Calculated properties

Calculations on cubic ZnTe (110)/cubic Bi$_2$Sn$_2$O$_7$ (110) with r2SCAN+rVV10 yield a work of separation of 0.39 J m⁻², a closest atomic contact across the interface of 1.97 Å and an interface dipole of 1.03 eV.

Calculations on cubic Mo$_3$Ga (100)/orthorhombic ZrO$_2$ (100) with r2SCAN+rVV10 (remark: this method failed a lab check: work of separation) yield a work of separation of 2.21 J m⁻².